According to TM, Mg3HfTi2Ir3Ga3 (space group Imm2) has a MgTiIrGa–MgHfIrGa mixing energy (F-43m endmembers as reference) of 0.261 meV/atom.